Computed values

| Compound | Symmetry | Case | Method | Remark | Energy relative to the P-3m1 order with 25% unlike pairs [meV/atom] |
|---|---|---|---|---|---|
| Pt2SSe3 | P-3m1 | P-3m1 order with 12% unlike pairs | MACE-MPA-0 (machine-learned potential) | doubtful: it includes the strain energy of another functional's geometry | 8.876 |
| HfZr3N4 | P-3m1 | P-3m1 order with 12% unlike pairs | LDA | doubtful: it includes the strain energy of another functional's geometry | 0.361 |
| NbMoN₂ | Pnnm | - | rev-vdW-DF2 | doubtful: it includes the strain energy of another functional's geometry | -11.25 |